compound	space group	case	functional	result
MgMnO3	R3c	-	DFT-HSE06	total magnetic moment per atom 0.60 Bohr magnetons per atom
Na2TlSb	Fm-3m	-	DFT-HSE06	theoretical minimum direct band gap 0.82 eV
Li2La2Ge3	Cmcm	-	DFT-r2SCAN	total magnetic moment per atom 0.00 Bohr magnetons per atom
Ni2Ge	P21/m	-	DFT-r2SCAN	D_calc 8.78 g/cm³; cohesive energy 4.63 eV per atom; D(E_F) 0.354 per eV per atom
MoIrPt7	Fmm2	(133) surface	DFT-r2SCAN	surface energy per unit area 1.93 J m-2
Gd3Ni2B2N3(0 0 1)	I4/mmm	-	DFT-r2SCAN	surface energy per unit area 1.11 J m-2
TlIn2F7	Immm	-	DFT-HSE06	theoretical minimum direct band gap 5.07 eV; theoretical E_g^SOC 5.03 eV
Ca39RuO40(0 0 1)	P4/m	-	DFT-r2SCAN	surface energy per unit area 0.78 J m-2
Ru(CO)2(CN)2	R-3m	-	DFT-r2SCAN	volume 20.4 Å3/atom
RbMgBi	P4/nmm	-	HSE06 with spin-orbit coupling	HSE06 direct–fundamental gap difference including SOC 0.06 eV; E_g(HSE06) − E_g(HSE06+SOC) 0.62 eV
Rb3Li2CuMg2ZnTeS5	Imm2	P substituting for S	r2SCAN+rVV10, against HSE06's band edges	E_A − E_V of the dopant 0.37 eV; distance of the deepest charge transition level from the closer band edge 0.37 eV
Sc3Ga5O12	Ia-3d	-	DFT-r2SCAN	D_calc 5.26 g/cm³; energy relative to competing phases 51 meV atom⁻¹; cohesive energy 5.72 eV per atom
Zr3Ta2N4(10-17)	P6_3/mmc	-	DFT-r2SCAN	surface energy per unit area 2.34 J m-2
Mn13Pt6Sb13	R3	-	DFT-r2SCAN	compression modulus 80 GPa
Lu8Ge3RuO20	P1	-	DFT-r2SCAN	formation enthalpy -3.00 eV per atom
Ni16USi7O32	P-43m	-	r2SCAN+U	D_calc 5.76 g/cm³; energy relative to competing phases 38 meV atom⁻¹
PmCuO2	R-3m	-	the study of doping limits (r2SCAN, against HSE06's band edges)	Fermi-level limit for hole doping, measured upward from the top of the valence band 0.28 eV; n-type doping limit below the conduction band minimum 1.16 eV
Sc4P3(01-15)	R-3m	-	DFT-r2SCAN	workfunction 3.54 eV
Nb3Pb2N	I4/mmm	-	DFT-r2SCAN	volume 20.7 Å3/atom
BaLu2O4(1 0 0)	Pnma	-	DFT-r2SCAN	ionization potential (IP) 3.02 eV
SrPd7ClF15	R3	-	DFT-r2SCAN	volume 13.6 Å3/atom
RuSi2	Cmce	-	the study of doping limits (r2SCAN, against HSE06's band edges)	n-type doping limit below the conduction band minimum 0.13 eV; Fermi-level limit for hole doping, measured upward from the top of the valence band -0.69 eV
MgAl2O4	Pmma	element: Al, hole: whole	r2SCAN, with a whole hole	energy of the first inflection in the aluminum K-edge XANES in the full core-hole (FCH) approximation 1564.8 eV; energy of the first absorption maximum at the aluminum K edge in the full-core-hole (FCH) approximation 1566.2 eV; absorption cross-section at the first Al K-edge peak with a full core hole 0.236 Mb; energy of the strongest Al K-edge peak (full core hole) 1570.4 eV
Si5P3H	R3m	-	DFT-r2SCAN	D_calc 2.09 g/cm³; energy relative to competing phases 41 meV atom⁻¹; cohesive energy 4.06 eV per atom